GGA-PBE run on Ba2SnTiO6 (space group Fm-3m), neutral Ti-on-Ba antisite, 30-atom cell finished: mean outward relaxation of the nearest neighbours around the defect = -0.043 Å, largest displacement of a host atom = 0.611 Å
r²SCAN run on ordered AlAs0.5Sb0.5 (space group R3m), neutral V_Al defect (next to 1 As and 3 Sb), supercell of 28 atoms finished: mean outward relaxation of the nearest neighbours around the defect = -0.302 Å, largest displacement of a host atom = 0.393 Å
r²SCAN run on InAl2As2P (space group P3m1), neutral P_As defect (next to 3 Al and 1 In), supercell of 54 atoms finished: mean outward relaxation of the nearest neighbours around the defect = -0.059 Å, largest displacement of a host atom = 0.059 Å
rev-vdW-DF2 run on ordered W0.25Mo0.75Se2 (space group Pmm2), neutral Se_Mo defect (site 1 of 3), supercell of 24 atoms finished: mean outward relaxation of the nearest neighbours around the defect = 0.105 Å, largest displacement of a host atom = 0.176 Å
GGA-PBEsol run on ordered Sn0.0625Ge0.0625Si0.875 (space group P-42m), neutral V_Si defect (site 1 of 5), supercell of 32 atoms finished: mean outward relaxation of the nearest neighbours around the defect = -0.222 Å, largest displacement of a host atom = 0.578 Å
GGA-PBEsol run on rock-salt SnTe (space group Fm-3m), neutral V_Te defect, supercell of 32 atoms finished: mean outward relaxation of the nearest neighbours around the defect = -0.169 Å, largest displacement of a host atom = 0.549 Å
GGA-PBEsol run on TaNb2P3 (space group Cm), neutral Nb vacancy (site 4 of 4), 36-atom cell finished: mean outward relaxation of the nearest neighbours around the defect = -0.054 Å, largest displacement of a host atom = 0.092 Å
rev-vdW-DF2 run on W2Mo2Se3Te5 (space group P3m1), neutral Se vacancy (site 2 of 3), 36-atom cell finished: mean outward relaxation of the nearest neighbours around the defect = -0.029 Å, largest displacement of a host atom = 0.039 Å
GGA-PBE run on In2AlP3 (space group P3m1), neutral V_Al defect, supercell of 24 atoms finished: mean outward relaxation of the nearest neighbours around the defect = 0.078 Å, largest displacement of a host atom = 0.338 Å
GGA-PBEsol run on cubic spinel ZnIn2O4, neutral V_In defect, supercell of 28 atoms finished: mean outward relaxation of the nearest neighbours around the defect = 0.178 Å, largest displacement of a host atom = 0.206 Å
GGA-PBE run on ordered Mg0.2Zn0.8O (space group Cm), neutral V_Zn defect (site 4 of 4), supercell of 30 atoms finished: mean outward relaxation of the nearest neighbours around the defect = 0.224 Å, largest displacement of a host atom = 0.245 Å
GGA-PBEsol run on Pd2Si (space group P31m), neutral Pd-on-Si antisite (site 1 of 2), 27-atom cell finished: mean outward relaxation of the nearest neighbours around the defect = 0.148 Å, largest displacement of a host atom = 0.768 Å
r²SCAN run on In3AlGa2P6 (space group P31m), neutral In_P defect (next to 1 Al and 3 In), supercell of 36 atoms finished: mean outward relaxation of the nearest neighbours around the defect = 0.172 Å, largest displacement of a host atom = 0.352 Å
GGA-PBEsol run on InGa2Al3N6 (space group P3m1), neutral V_Ga defect (site 2 of 2), supercell of 36 atoms finished: mean outward relaxation of the nearest neighbours around the defect = 0.228 Å, largest displacement of a host atom = 0.230 Å
GGA-PBE run on Pt5InP (space group P4/mmm), neutral In_P defect, supercell of 28 atoms finished: mean outward relaxation of the nearest neighbours around the defect = 0.148 Å, largest displacement of a host atom = 0.148 Å
GGA-PBE run on Nb3WSi8 (space group Immm), neutral Nb vacancy (site 2 of 2), 36-atom cell finished: mean outward relaxation of the nearest neighbours around the defect = -0.041 Å, largest displacement of a host atom = 0.074 Å